At the r²SCAN level, Cu$_2$Si (P$\bar{6}$2m) shows an E$_f$ of 0.03 eV atom⁻¹.

According to HSE12s, Au$_5$Hf (C2/m) has an electronic DOS in a window of about ±0.2 eV centered on the Fermi energy of 0.363 states/eV per atom.

At the v2-sregTM level, the (1 1 0) Cu$_2$Hf surface (I4/mmm) (4.6 Å thick film) (remark: doubtful) shows a workfunction of 4.39 eV.

According to HSE, W$_3$Hf$_3$C$_4$Si$_2$ (P3m1) has a bulk modulus K of 237 GPa.

According to RS-DDH, Al$_2$Ga$_3$YN$_6$ (P2) has a strong-absorption onset (α = 10 μm⁻¹) of 4.770 eV, a R at 589 nm of 15.19 %, a RI at 589 nm of 2.278, a k (589 nm) of 0.000, a RI at 193 nm of 3.006 and a k (193 nm) of 0.832.

According to HSE06+D3, VNb$_3$O$_{10}$ (Pm) has a mean atomic volume of 12.6 Å3/atom.

At the HSE12s+SOC level, the (11-20) surface of Zn4S3Te (R3m) (3.9 Å film) shows a conduction band minimum below the vacuum level of 2.82 eV.

At the GGA-PBEsol level, rubidium incorporated on the barium sublattice (RbBa) in Ga$_3$In$_4$Ba (P4/mmm) (site fraction 1/4) shows an electronic DOS in a window of about ±0.4 eV centered on the Fermi energy of 0.321 states/eV per atom.

According to HSEsol, the (11$\bar{2}$0) Ti$_2$TaC$_3$ surface (P$\bar{3}$m1) (9.2 Å thick film) (remark: doubtful: it includes the strain energy of another functional's geometry) has a surface energy per unit area of 4.22 J/m².

At the HSEsol level, AgAu$_4$ (C2/m) shows an electronic DOS in a window of about ±0.4 eV centered on the Fermi energy of 0.227 states/eV per atom.

According to r2SCAN+SOC, silver incorporated on the copper sublattice (AgCu) in rhombohedral perovskite CuLaO$_3$ (site fraction 1/8) has a ΔE$_{sub}$ of 2.16 eV.

At the DFT-LDA level, the (0 0 1) FeYF$_6$ surface (Fm$\bar{3}$m) (12.3 Å thick film) shows a conduction band minimum below the vacuum level of 6.87 eV.

At the r2SCAN+SOC level, Mo$_{13}$Ta$_3$ (Amm2) shows an electronic DOS in a window of about ±0.4 eV centered on the Fermi energy of 0.485 states/eV per atom.

At the HSE level, the (1 0 1) Zn$_4$Pd$_5$Zr surface (P4/mmm) (11.8 Å thick film) (remark: doubtful: it includes the strain energy of another functional's geometry) shows a surface energy per unit area of 1.59 J/m².

According to GGA-PBEsol, chromium incorporated on the palladium sublattice (CrPd) in PbPdF$_6$ (R$\bar{3}$m) (site fraction 1/4) has a net magnetic moment of the simulation cell (spin only) of 2 μ_B and a largest local spin magnetic moment μ$_{spin}$ of 1.681 μ_B.

According to rVV10, HgB2C8N8 (P-3m1) has a Voigt–Reuss–Hill shear modulus of 5.61 GPa, a VRH-averaged elastic modulus E of 15.22 GPa, an elastic stiffness coefficient c$_{11}$ of 28.34 GPa, an elastic stiffness coefficient c$_{12}$ of 16.49 GPa and an elastic stiffness coefficient c$_{13}$ of 9.34 GPa.